Calculated properties

[SevenNet-0 (machine-learned potential)] Pd3Si4 in C2/m, no. 12, (100) plane strained biaxially by +2%: volume = 16.3 Å³ per atom